Crystal & Space group & System & Method & Remark & Result & observed \\
\hline
AlZr$_2$Ti & P4/mmm & - & PET-MAD-S 1.6 (machine-learned potential) & without LO-TO splitting & top zone-centre optical mode 272 cm⁻¹ & - \\
Pd$_2$RhIn$_3$ & P-3m1 & - & HSE12s & - & incompressibility 144 GPa & - \\
ordered K$_{0.5}$Li$_{0.5}$BeAs & P-3m1 & - & PET-OMAD-S+D3(BJ) (machine-learned potential) & doubtful: it relaxed to a cell whose proportions differ from the given one's by over 8% & enthalpy of formation -0.45 eV atom⁻¹ & - \\
SiN2 & Pa-3 & +1.2% biaxial strain in the (001) plane & PBE0 & - & theoretical band-gap energy 7.35 eV & - \\
VFe$_3$Se$_4$ & P-43m & - & GGA-PBEsol & - & enthalpy of formation -0.28 eV atom⁻¹ & - \\
WHf$_3$S$_8$ & P-6m2 & - & r²SCAN+D3(BJ) & - & enthalpy of formation -1.42 eV atom⁻¹ & - \\
Fr$_4$ZnP$_2$ & R-3m & - & PET-MAD-S 1.6 (machine-learned potential) & - & elastic modulus C$_{44}$ 8.76 GPa; Poisson's ratio (Voigt–Reuss–Hill average) 0.311; speed of sound (longitudinal, polycrystalline) 2.184 km/s; shear sound speed (polycrystalline) 1.143 km/s; elastic Debye temperature θ$_D$ 107.9 K & - \\
InAl$_2$As$_3$ & Imm2 & (001) in-plane biaxial strain of -3.6%, no out-of-plane cell relaxation & r²SCAN & without LO-TO splitting & top zone-centre optical mode 395 cm⁻¹ & - \\
Cs3RbCa4As2Sb2 & I4mm & - & LDA & - & CBM effective mass 0.25 mₑ & - \\
Lu3H3I2ClBr3 & Cm & - & PET-OMat-S+D3(BJ) (machine-learned potential) & - & frequency of the lowest Γ-point optical mode (negative values denote imaginary frequencies) 78.72 cm⁻¹ & - \\
Zn$_2$InSb$_2$ & P-3m1 & - & HSE06 & without LO-TO splitting & top zone-centre optical mode 144 cm⁻¹ & - \\
AgZn2GaTe4 & I-42m & - & optPBE-vdW & - & orientationally averaged effective hole mass (harmonic average) 0.140 mₑ & - \\
NiAg$_2$Si & I-4m2 & - & r²SCAN & doubtful: it relaxed to a cell whose proportions differ from the given one's by over 8% & mean atomic volume 14.4 Å3/atom & - \\
hexagonal delafossite ScCuO$_2$ & - & - & HSE06 & - & theoretical band-gap energy 3.70 eV & ScCuO2 (phase not stated): optical gap = 3.3 eV \\
TiZn$_2$Ga & P4/mmm & in the VZn$_2$Ga lattice & PET-OMat-S (machine-learned potential) & - & frequency of the lowest Γ-point optical mode (negative values denote imaginary frequencies) 155.2 cm⁻¹ & - \\
Cs$_2$Na$_2$ZrS$_3$Se & P1 & - & r²SCAN & - & mean atomic volume 37.8 Å3/atom & - \\